DFT results

r2SCAN+U gives MgNiCoO4 in Imma a Ni 3d electron count per atom (filled states) of 8.1, an occupied Ni 3d band centre relative to EF of -3.79 eV, a Co 3d electron count per atom (filled states) of 7.1, an occupied Co 3d band centre relative to EF of -2.47 eV, an O 2p electron count per atom (filled states) of 5.1 and an occupied O 2p band centre relative to EF of -3.82 eV.
r2SCAN+rVV10 gives ZrSe2Br2 in P-1 a Zr 4d electron count per atom (filled states) of 2.7, a Se 4p electron count per atom (filled states) of 4.2, a band center ε_4p − E_VBM of occupied Se states of -2.76 eV, a Br 4p electron count per atom (filled states) of 5.3 and a band center ε_4p − E_VBM of occupied Br states of -2.79 eV.
r2SCAN gives CuAl3 in P42/n a Cu 3d electron count per atom (filled states) of 9.7, an occupied Cu 3d band centre relative to EF of -4.57 eV, an Al 3p electron count per atom (filled states) of 2.2 and an occupied Al 3p band centre relative to EF of -4.43 eV.
r2SCAN predicts that InNbF6 in R-3 has an In 5s electron count per atom (filled states) of 1.9, a band center ε_5s − E_VBM of occupied In states of -0.61 eV, an In 5p electron count per atom (filled states) of 0.3, a band center ε_5p − E_VBM of occupied In states of -4.70 eV, a Nb 4d electron count per atom (filled states) of 2.2 and a band center ε_4d − E_VBM of occupied Nb states of -5.70 eV.
r2SCAN predicts that VW4Cr3 in P4/mmm has a V 3d electron count per atom (filled states) of 3.9, an occupied V 3d band centre relative to EF of -1.97 eV, a W 5d electron count per atom (filled states) of 4.9, an occupied W 5d band centre relative to EF of -2.92 eV, a Cr 3d electron count per atom (filled states) of 5.2 and an occupied Cr 3d band centre relative to EF of -2.29 eV.
r2SCAN predicts that Fe2CoPd3 in Cmmm has a Fe 3d electron count per atom (filled states) of 6.5, an occupied Fe 3d band centre relative to EF of -3.61 eV, a Co 3d electron count per atom (filled states) of 7.7, an occupied Co 3d band centre relative to EF of -2.64 eV, a Pd 4d electron count per atom (filled states) of 9.3 and an occupied Pd 4d band centre relative to EF of -3.61 eV.
r2SCAN gives ZrPdCu2 in Cmcm a Zr 4d electron count per atom (filled states) of 3.2, an occupied Zr 4d band centre relative to EF of -2.93 eV, a Pd 4d electron count per atom (filled states) of 9.3, an occupied Pd 4d band centre relative to EF of -3.81 eV, a Cu 3d electron count per atom (filled states) of 9.7 and an occupied Cu 3d band centre relative to EF of -3.45 eV.
r2SCAN+rVV10 predicts that C14H11N2O11Tb in P-1 has a C 2p electron count per atom (filled states) of 2.5, a band center ε_2p − E_VBM of occupied C states of -5.04 eV, an O 2p electron count per atom (filled states) of 4.8 and a band center ε_2p − E_VBM of occupied O states of -3.06 eV.
r2SCAN predicts that La4AuC in C2/c has a La 5d electron count per atom (filled states) of 2.1, a La 4f electron count per atom (filled states) of 0.2, an occupied La 4f band centre relative to EF of -1.50 eV, an Au 5d electron count per atom (filled states) of 9.5, an occupied Au 5d band centre relative to EF of -4.93 eV and a C 2p electron count per atom (filled states) of 3.0.
r2SCAN predicts that La2Ni3PdGe4 in P-4m2 has a La 5d electron count per atom (filled states) of 2.3, an occupied La 5d band centre relative to EF of -2.77 eV, a La 4f electron count per atom (filled states) of 0.2, an occupied La 4f band centre relative to EF of -1.93 eV, a Ni 3d electron count per atom (filled states) of 8.9 and an occupied Ni 3d band centre relative to EF of -1.96 eV.
r2SCAN+U gives Na3Fe2O6 in C2 a Fe 3d electron count per atom (filled states) of 5.6, a band center ε_3d − E_VBM of occupied Fe states of -5.64 eV, an O 2p electron count per atom (filled states) of 5.0 and a band center ε_2p − E_VBM of occupied O states of -2.62 eV.
r2SCAN predicts that GdBi2O4At in P4/mmm has a Bi 6p electron count per atom (filled states) of 1.5, a band center ε_6p − E_VBM of occupied Bi states of -4.25 eV, an O 2p electron count per atom (filled states) of 5.0, a band center ε_2p − E_VBM of occupied O states of -3.27 eV, an At 6p electron count per atom (filled states) of 5.4 and a band center ε_6p − E_VBM of occupied At states of -1.78 eV.
r2SCAN gives Ba5RhAg in P21/m a Ba 5p electron count per atom (filled states) of 6.0, an occupied Ba 5p band centre relative to EF of -14.37 eV, a Rh 4d electron count per atom (filled states) of 9.1, an occupied Rh 4d band centre relative to EF of -1.83 eV, an Ag 4d electron count per atom (filled states) of 9.9 and an occupied Ag 4d band centre relative to EF of -4.82 eV.
r2SCAN+rVV10 gives C8H26O4Pt2 in P-1 a Pt 5d electron count per atom (filled states) of 8.1, a band center ε_5d − E_VBM of occupied Pt states of -2.27 eV, a H 1s electron count per atom (filled states) of 0.7, a band center ε_1s − E_VBM of occupied H states of -5.17 eV, a C 2p electron count per atom (filled states) of 3.3 and a band center ε_2p − E_VBM of occupied C states of -4.37 eV.
r2SCAN gives ThCu2 in P6/mmm a Th 6d electron count per atom (filled states) of 3.2, an occupied Th 6d band centre relative to EF of -2.44 eV, a Th 5f electron count per atom (filled states) of 0.5, an occupied Th 5f band centre relative to EF of -1.80 eV, a Cu 3d electron count per atom (filled states) of 9.6 and an occupied Cu 3d band centre relative to EF of -3.42 eV.
r2SCAN predicts that La2Zn4AlSi3 in P-4m2 has an Al 3p electron count per atom (filled states) of 2.5, an occupied Al 3p band centre relative to EF of -3.62 eV, a Si 3p electron count per atom (filled states) of 3.5 and an occupied Si 3p band centre relative to EF of -3.55 eV.